First-principles data

formula	symmetry	functional	result	experiment
Zr2Ni3	Fdd2	r2SCAN meta-GGA	density 7.92 g/cm³; energy above competing phases 54 meV/atom; cohesive energy 5.46 eV/atom; states at Fermi level 0.66 per eV per atom	Zr2Ni3 (amorphous): density = 7.81 g/cm³
Mg7CdZn16As16	C2/m	B3LYP	density 5.17 g/cm³; energy above competing phases 58 meV/atom	-
hexagonal Ca₅(AsO₄)₃Cl	No. 173	r2SCAN meta-GGA	density 3.61 g/cm³; energy above competing phases -20 meV/atom; cohesive energy 5.14 eV/atom	-
Li3ScI6	C2	r²SCAN+rVV10	density 4.38 g/cm³; energy above competing phases 6 meV/atom; cohesive energy 3.17 eV/atom	-
orthorhombic MgIr₃	No. 44	r2SCAN meta-GGA	density 17.34 g/cm³; energy above competing phases -24 meV/atom; cohesive energy 6.05 eV/atom; states at Fermi level 0.43 per eV per atom	-
orthorhombic Tl₃NbO₄	No. 44	r2SCAN meta-GGA	density 7.46 g/cm³; energy above competing phases -16 meV/atom; cohesive energy 4.72 eV/atom	-
tetragonal LaAg₄Zn₂	No. 139	r2SCAN meta-GGA	density 8.73 g/cm³; energy above competing phases 27 meV/atom; cohesive energy 2.82 eV/atom; states at Fermi level 0.47 per eV per atom	-
orthorhombic AgCdInSe₃	No. 20	r²SCAN+rVV10	density 5.69 g/cm³; energy above competing phases 2 meV/atom; cohesive energy 3.11 eV/atom	-
tetragonal Ag₂MnGeTe₄	No. 82	r2SCAN meta-GGA	density 5.65 g/cm³; energy above competing phases -3 meV/atom; cohesive energy 2.96 eV/atom	-
orthorhombic ZrAg₂₀Au₁₅	No. 25	r2SCAN meta-GGA	density 13.72 g/cm³; energy above competing phases 53 meV/atom; cohesive energy 3.25 eV/atom; states at Fermi level 0.32 per eV per atom	-
tetragonal Rh₁₈Zn₁₀GeB₈	No. 127	r2SCAN meta-GGA	density 9.87 g/cm³; energy above competing phases 10 meV/atom; cohesive energy 4.97 eV/atom; states at Fermi level 0.25 per eV per atom	-
orthorhombic IrVO₅	No. 62	r²SCAN+U	density 5.01 g/cm³; energy above competing phases 73 meV/atom; states at Fermi level 0.15 per eV per atom	-
tetragonal TlAg₇Zn₁₆Ga₈S₃₂	No. 121	r²SCANh	density 4.47 g/cm³; energy above competing phases 36 meV/atom	-
hexagonal Zr₅GaSn₃	No. 193	DFT (PBEsol)	density 7.82 g/cm³; energy above competing phases -66 meV/atom; states at Fermi level 0.66 per eV per atom	-
monoclinic As₁₆S₁₇	No. 3	r²SCAN+rVV10	density 3.34 g/cm³; energy above competing phases 23 meV/atom; cohesive energy 3.21 eV/atom	-
CaCu9Ga4	I4/mcm	r2SCAN meta-GGA	density 7.49 g/cm³; energy above competing phases -9 meV/atom; cohesive energy 3.66 eV/atom; states at Fermi level 0.40 per eV per atom	-
YRh4Ge6	I-42m	DFT-LDA	density 8.40 g/cm³; energy above competing phases 30 meV/atom; states at Fermi level 0.35 per eV per atom	-
monoclinic Ti₁₅CrSi₁₆	No. 8	r2SCAN meta-GGA	density 4.31 g/cm³; energy above competing phases 26 meV/atom; cohesive energy 5.38 eV/atom; states at Fermi level 0.35 per eV per atom	-
orthorhombic Ta₂Rh₅Ge	No. 55	r2SCAN meta-GGA	density 13.48 g/cm³; energy above competing phases 13 meV/atom; cohesive energy 6.49 eV/atom; states at Fermi level 0.66 per eV per atom	-
orthorhombic LiTbO₂	No. 62	HSE06 hybrid DFT	density 6.54 g/cm³; energy above competing phases -3 meV/atom	-
Cr	Pm-3n	r2SCAN meta-GGA	density 7.54 g/cm³; energy above competing phases 355 meV/atom; cohesive energy 3.13 eV/atom; states at Fermi level 0.46 per eV per atom	density = 7.152 g/cm³ (Cr3Si type); Cr (Im-3m): cohesive energy = 95 kcal/mol (298 K)
DyBiBr6	R3	r²SCAN+rVV10	density 5.11 g/cm³; energy above competing phases 0 meV/atom	-
orthorhombic BiNbO₄	No. 60	r2SCAN meta-GGA	density 7.14 g/cm³; cohesive energy 5.63 eV/atom	BiNbO4 (phase not stated): density = 7.297 g/cm³ (from XRD lattice parameters)
CaCrO4	I41/amd	r²SCAN+rVV10	density 3.22 g/cm³; energy above competing phases -167 meV/atom; cohesive energy 5.46 eV/atom	density = 3.12 g/cm³